With WC, we obtain for SrCaSc2Sb2O2 in Pmm2 a volume of 24.0 Å³ per atom.

Calculations on ordered W0.5Mo0.5S1.5Se0.5 in P3m1 (+2.4% strain applied along the [0001] axis) with HSE06+D3(BJ) yield a calculated band gap of 1.20 eV.

Calculations on ScVB4 in P6/mmm with PBEsol yield a density of states within about 0.2 eV of the Fermi level of 0.196 states/eV per atom, a shear modulus (Hill average) of 247.6 GPa, a Young's modulus (Hill average) of 555.2 GPa, an elastic constant C11 of 624.2 GPa, an elastic constant C12 of 69.10 GPa and an elastic constant C13 of 97.37 GPa.

Calculations on Sc4C3 in I-43d with r2SCAN yield an energy of formation of -0.71 eV per atom.

With HSE06, we obtain for SrRu2GeAs in I4mm (+3% equibiaxial strain in (001)) a calculated band gap of 0.00 eV.

Calculations on CsPbIrH6 in P3m1 with HSE06 yield a calculated smallest direct gap of 3.140 eV.

With MACE-MPA-0+D3(BJ) (machine-learned potential), we obtain for ordered Mg0.5Zn0.5O in R3m (+1.2% equibiaxial strain in (10-10)) a volume of 12.1 Å³ per atom.

With PET-OMAD-S (machine-learned potential), we obtain for LaRh2GaGe in I4mm a shear modulus (Hill average) of 47.79 GPa, a Young's modulus (Hill average) of 125.4 GPa, an elastic constant C11 of 163.3 GPa, an elastic constant C12 of 103.6 GPa, an elastic constant C13 of 78.76 GPa and an elastic constant C33 of 157.8 GPa.

Calculations on TeAsBr in P6_3mc with rVV10 yield an elastic constant C13 of 18.24 GPa, an elastic constant C33 of 40.71 GPa, an elastic constant C44 of 14.49 GPa and a Poisson's ratio (Hill average) of 0.270.

Calculations on VPt3Zn2 in P4/mmm with r2SCAN+D3(BJ)-ATM yield a volume of 14.0 Å³ per atom.

With PET-MAD-S 1.6 (machine-learned potential), we obtain for AlBNP in P3m1 a mean lattice thermal conductivity at 300 K of 199.1 W/(m K), a lattice thermal conductivity across the c axis at 300 K of 234.9 W/(m K), a lattice thermal conductivity along the c axis at 300 K of 127.6 W/(m K) and a mean lattice thermal conductivity at 300 K with a single isotope of each element of 203.9 W/(m K).

Calculations on V2SiO5 in I4_1/amd (-4.5% strain applied along the [001] axis) with HSE06 yield a net moment of 0.50 μB per atom.

With PBEsol, we obtain for Cs2SrH4 in I4/mmm (remark: without LO-TO splitting) a top optical phonon of 1100 cm⁻¹.

With PET-OMat-S (machine-learned potential), we obtain for Ba4PI4Br in C2/m (-1.6% equibiaxial strain in (100)) an energy relative to the unstrained cell of 2.693 meV/atom and a mean in-plane stress, positive in tension of -0.588 GPa.

With PET-OMAD-S (machine-learned potential), we obtain for ZrSnO4 in I4_1md a bulk modulus of 192 GPa.

With PET-OMAD-S (machine-learned potential), we obtain for CaB2C2 in I4/mcm a volume of 10.3 Å³ per atom.

With HSE06, we obtain for PtPd3 in P-6m2 a density of states within about 0.2 eV of the Fermi level of 1.470 states/eV per atom and a mean Fermi velocity of 3.391 10⁵ m/s.

With r2SCAN, we obtain for LuCuCd in P6_3/mmc a volume of 19.9 Å³ per atom.

Calculations on LaCoSi2 in Cmcm with HSE06 (remark: doubtful) yield a volume of 18.6 Å³ per atom.

Calculations on SrN6 in Fddd (external pressure of 7.5 GPa) with MN12-SX yield a calculated smallest direct gap of 5.063 eV.

With r2SCAN, we obtain for SrSi2 in P63/mmc a resistivity at 300 K of 23.7 μΩ cm.

Calculations on φ-AgIn2 in I4/mcm (-4.5% biaxial strain in the (110) plane) with HSE06 yield a calculated band gap of 0.00 eV. When unstrained AgIn2 (C16, I4/mcm) is measured, the band gap is 0 eV (a metal, no gap).

With r2SCAN, we obtain for BaSr3Si8 in R32 a bulk modulus of 61 GPa.

With AM05, we obtain for Sr2FeAuO6 in R-3 (remark: not the ground state) a density of states within about 0.2 eV of the Fermi level of 0.266 states/eV per atom, a spin polarisation near the Fermi level of -21.62 % and a largest spin moment on one atom of 2.692 μB.